Calculated properties

r2SCAN with HSE06 band edges predicts that a europium dopant on a potassium site (Eu(K)) in K2Sn(NH2)6 (R-3) (remark: further charges may be stable) has a transition level above valence band (+2/+1) of 0.91 eV, a transition level below conduction band (+2/+1) of 2.93 eV, a transition level above valence band (+1/0) of 3.67 eV and a transition level below conduction band (+1/0) of 0.17 eV.
DFT-HSE06 gives chromium in an interstitial position (Cr(i)) in MgO (Fm-3m) a transition level above valence band (+3/+2) of 2.77 eV, a transition level below conduction band (+3/+2) of 3.77 eV, a transition level above valence band (+2/+1) of 3.79 eV, a transition level below conduction band (+2/+1) of 2.75 eV, a transition level above valence band (+1/0) of 5.72 eV and a transition level below conduction band (+1/0) of 0.82 eV.
r2SCAN with HSE06 band edges gives a zinc vacancy defect (Vac(Zn)) in Zn4P6N12S (I-43m) a transition level above valence band (-1/-2) of 1.95 eV and a transition level below conduction band (-1/-2) of 3.88 eV.
r2SCAN with HSE06 band edges predicts that a chlorine dopant on an oxygen site (Cl(O)) in In(SeO3)(OH) (P-1) (atomic position 2i: 0.35, 0.88, 0.31) has a transition level above valence band (+1/0) of 3.15 eV, a transition level below conduction band (+1/0) of 2.02 eV, a transition level above valence band (0/-1) of 3.21 eV and a transition level below conduction band (0/-1) of 1.95 eV.